Computed values

[PET-MAD-S 1.6+D3(BJ) (machine-learned potential)] CsSnFBr2 (space group #11): enthalpy of formation = -1.95 eV atom⁻¹
[DFT-PBEsol] MgCd2S2Te (space group P3m1): enthalpy of formation = -0.72 eV atom⁻¹